Computed values

A phosphorus dopant on a carbon site adjacent to a boron dopant on a carbon site in 4H-silicon carbide in P6$_{3}$mc (4H polytype, charge +1, spin 1/2, on the quasi-cubic site of C and the quasi-cubic site of C, about C1 symmetry, nucleus: Si with 3 C at 1.87 to 1.88 Å and 1 B at 2.01 Å, 2.01 Å from the atom with the most spin) was studied in r2SCAN on HSE06 geometries, where its spin density integrated over the atom's Voronoi cell equals 0.095 electrons. A zinc dopant on a tin site adjacent to a fluorine dopant on an oxygen site in rutile stannic oxide in P4$_{2}$/mnm (charge 0, spin 1/2, about Cs symmetry, nucleus: F with 2 Sn at 2.11 to 2.12 Å, part of the defect, 3.33 Å from the atom with the most spin) was studied in r2SCAN on HSE06 geometries, where its spin density integrated over the atom's Voronoi cell equals -0.001 electrons. Within PBEsol on HSE06 geometries, a scandium dopant on a zirconium site adjacent to a carbon dopant on an oxygen site in monoclinic zirconium oxide in P2$_{1}$/c (charge +1, spin 1, on the O site with 3 Zr at a mean 2.09 Å, about C1 symmetry, nucleus: Sc with 6 O at 2.03 to 2.22 Å and 1 C at 2.37 Å, part of the defect, 2.37 Å from the atom with the most spin) is found to have a spin density integrated over the atom's Voronoi cell of 0.089 electrons. An iridium dopant on a silicon site in β-silicon nitride (charge 0, spin 1/2, about Cs symmetry, nucleus: Si with 4 N at 1.71 to 1.76 Å, 2.97 Å from the atom with the most spin, mean of 2 alike) was studied in hybrid DFT (HSE06), where its spin density integrated over the atom's Voronoi cell equals 0.005 electrons, its s-projected spin magnetization within the atom's PAW sphere equals 0.002 electrons, its local p-channel spin population (PAW-sphere projection) equals 0.001 electrons and its N$_{d}$↑ − N$_{d}$↓ in the atom's PAW sphere equals 0.001 electrons. Mn on Hf's site in HfZrO4 in Pc (polar orthorhombic phase, Hf and Zr in alternate (001) planes, charge -2, spin 5/2, about C1 symmetry, nucleus: Mn with 6 O at 2.09 to 2.34 Å, part of the defect and with the most spin) was studied in PBEsol on HSE06 geometries, where its spin density integrated over the atom's Voronoi cell equals 4.526 electrons. Within PBEsol on HSE06 geometries, a tin dopant on a hafnium site adjacent to a niobium dopant on a hafnium site in monoclinic hafnium dioxide (charge 0, spin 1/2, about C1 symmetry, nucleus: Sn with 7 O at 2.03 to 2.36 Å, part of the defect, 3.4 Å from the atom with the most spin) is found to have a spin density integrated over the atom's Voronoi cell of 0.047 electrons. An yttrium dopant on a lanthanum site adjacent to an aluminum dopant on a lanthanum site in hexagonal lanthanum(III) oxide (charge +1, spin 1/2, about C1 symmetry, nucleus: La with 7 O at 2.33 to 3.17 Å, 3.17 Å from the atom with the most spin) was studied in r2SCAN on HSE06 geometries (remark: a lower, rearranged state exists), where its spin density integrated over the atom's Voronoi cell equals -0.001 electrons. Within PBEsol on HSE06 geometries, a vacant arsenic site adjacent to a zinc dopant on a gallium site in ZB gallium(III) arsenide (charge +1, spin 1/2, about Cs symmetry, nucleus: Ga with 3 As at 2.45 to 2.46 Å, with the most spin) (remark: this charge is never the stable one) is found to have a spin density integrated over the atom's Voronoi cell of 0.326 electrons. Within DD-PBE0 on HSE06 geometries, a substitutional tellurium atom adjacent to a substitutional carbon atom in diamond cubic silicon in Fd$\bar{3}$m (charge +1, spin 1/2, about C3v symmetry, nucleus: Si with 4 Si at 2.35 to 2.36 Å, 8.29 Å from the atom with the most spin, mean of 3 alike) (remark: sensitive to the k-mesh) is found to have a spin density integrated over the atom's Voronoi cell of 0.005 electrons. Within hybrid DFT (HSE06), a silicon dopant on an yttrium site adjacent to a nitrogen dopant on an oxygen site in cubic yttrium(III) oxide in Ia$\bar{3}$ (charge +3, spin 1/2, on the Y site with 6 O at a mean 2.28 Å, about C1 symmetry, nucleus: Si with 3 O at 1.64 to 1.66 Å and 1 N at 1.81 Å, part of the defect, 1.81 Å from the atom with the most spin) is found to have a spin density integrated over the atom's Voronoi cell of 0.002 electrons, a s-projected spin magnetization within the atom's PAW sphere of -0.003 electrons, a local p-channel spin population (PAW-sphere projection) of -0.006 electrons and a N$_{d}$↑ − N$_{d}$↓ in the atom's PAW sphere of 0.003 electrons. Sb on Ge's site next to a vacancy of Ge in diamond-cubic Ge in Fd-3m (at the measured lattice, charge 0, spin 1/2, about Cs symmetry, nucleus: Ge with 3 Ge at 2.47 to 2.57 Å, 3.64 Å from the atom with the most spin, mean of 2 alike) was studied in DD-PBE0 on HSE06 geometries, where its spin density integrated over the atom's Voronoi cell equals 0.020 electrons. Within DD-PBE0 on HSE06 geometries, a phosphorus-on-indium antisite adjacent to a nitrogen dopant on a phosphorus site in ZB indium(III) phosphide (charge +1, spin 1/2, about C3v symmetry, nucleus: In with 1 N at 2.21 Å and 3 P at 2.56 to 2.58 Å, 2.21 Å from the atom with the most spin, mean of 3 alike) (remark: this charge is never the stable one) is found to have a spin density integrated over the atom's Voronoi cell of -0.012 electrons. A technetium dopant on an aluminum site in wurtzite aluminum nitride (charge +1, spin 1/2, about Cs symmetry, nucleus: Tc with 4 N at 1.90 to 2.07 Å, part of the defect and with the most spin) was studied in hybrid DFT (HSE06), where its spin density integrated over the atom's Voronoi cell equals 0.798 electrons, its s-projected spin magnetization within the atom's PAW sphere equals 0.004 electrons, its local p-channel spin population (PAW-sphere projection) equals -0.002 electrons and its N$_{d}$↑ − N$_{d}$↓ in the atom's PAW sphere equals 0.746 electrons. A titanium dopant on a gallium site adjacent to a lithium dopant on a gallium site in β-gallia in C2/m (charge 0, spin 1/2, on the Ga site with 4 O at a mean 1.84 Å and the Ga site with 6 O at a mean 2.00 Å, about C1 symmetry, nucleus: Ga with 6 O at 1.92 to 2.08 Å, 2.01 Å from the atom with the most spin) was studied in r2SCAN on HSE06 geometries, where its spin density integrated over the atom's Voronoi cell equals -0.007 electrons. Within DD-PBE0 on HSE06 geometries, a mercury dopant on a silicon site in zinc-blende Si$_{0.5}$Ge$_{0.5}$ in F$\bar{4}$3m (an ordered alloy, charge -1, spin 1/2, about Cs symmetry, nucleus: Si with 4 Ge at 2.40 Å, 5.97 Å from the atom with the most spin, mean of 2 alike) (remark: sensitive to the k-mesh) is found to have a spin density integrated over the atom's Voronoi cell of 0.016 electrons. A silicon dopant on a boron site adjacent to a carbon dopant on a boron site in boron nitride (BN) in F$\bar{4}$3m (charge +1, spin 1/2, about Cs symmetry, nucleus: Si with 4 N at 1.63 to 1.69 Å, part of the defect, 2.84 Å from the atom with the most spin) was studied in PBEsol on HSE06 geometries (remark: this charge is never the stable one), where its spin density integrated over the atom's Voronoi cell equals 0.009 electrons.